Q: What does TASK give for a missing O atom near the interface of noncrystalline Al2O3 with the β-Ga2O3(-201) surface (6.0 Å into the β-Ga2O3 from interface 2, at a site bonded to 4 Ga) (remark: one site in one model; the same calculation in HSE06 missed its lab check)?
A: The transition level above valence band of β-Ga2O3 (+2/0) is 2.72 eV.